Computed values

Crystal, Space group, Theory, Result
C10H18CaCl2F2N2O4, No. 4, r2SCAN+SOC, valence spin splitting 0.00 meV; conduction spin splitting 0.00 meV
CaBrCl, No. 11, r2SCAN+SOC, valence spin splitting 0.00 meV; valence spin splitting coefficient α 0.00 eV Å; conduction spin splitting 0.00 meV; conduction spin splitting coefficient α 0.00 eV Å
BaZn(SO4)2, P-3, r2SCAN+SOC, valence spin splitting 0.00 meV; valence spin splitting coefficient α 0.00 eV Å; conduction spin splitting 0.00 meV; conduction spin splitting coefficient α 0.00 eV Å
RbLi6(BO3)2F, No. 62, r2SCAN+SOC, valence spin splitting 0.00 meV; valence spin splitting coefficient α 0.00 eV Å; conduction spin splitting 0.00 meV; conduction spin splitting coefficient α 0.00 eV Å
barium silver fluoride BaAgF5, No. 2, r2SCAN+SOC, valence spin splitting 0.00 meV; valence spin splitting coefficient α 0.00 eV Å; conduction spin splitting 0.00 meV; conduction spin splitting coefficient α 0.00 eV Å
potassium thallium chloride K3TlCl4, No. 139, r2SCAN+SOC, valence spin splitting 0.00 meV; valence spin splitting coefficient α 0.00 eV Å; conduction spin splitting 0.00 meV; conduction spin splitting coefficient α 0.00 eV Å
barium niobium molybdenum nitride Ba2NbMoN5, No. 36, r2SCAN+SOC, valence spin splitting 37 meV; conduction spin splitting 13 meV; conduction spin splitting coefficient α 0.31 eV Å
strontium molybdenum oxide Sr3MoO6, No. 14, r2SCAN+SOC, valence spin splitting 0.00 meV; valence spin splitting coefficient α 0.00 eV Å; conduction spin splitting 0.00 meV; conduction spin splitting coefficient α 0.00 eV Å
Cs-Rb-Cd-Pb compound CsRb3Cd2Pb2, No. 6, r2SCAN+SOC, valence spin splitting 21 meV; conduction spin splitting 63 meV; conduction spin splitting coefficient α 0.95 eV Å
BaSr2TiO5, Immm, r2SCAN+SOC, valence spin splitting 0.00 meV; valence spin splitting coefficient α 0.00 eV Å; conduction spin splitting 0.00 meV; conduction spin splitting coefficient α 0.00 eV Å
potassium sodium mercury selenide KNaHgSe2, No. 13, r2SCAN+SOC, valence spin splitting 0.00 meV; valence spin splitting coefficient α 0.00 eV Å; conduction spin splitting 0.00 meV; conduction spin splitting coefficient α 0.00 eV Å
ZrSe2, P63/mmc, r2SCAN+SOC, valence spin splitting 0.00 meV; valence spin splitting coefficient α 0.00 eV Å; conduction spin splitting 0.00 meV; conduction spin splitting coefficient α 0.00 eV Å